rutile VO₂(100) surface [P4₂/mnm], 11.4 Å film by GGA-PBE (remark: doubtful) => work function 5.54 eV [lab value: VO2 (P21/c): work function = 4.81 eV]
Hf₄SeS₃Te₄ [P3m1], isolated sheet, 1 layer by r2SCAN+rVV10 => work function 4.73 eV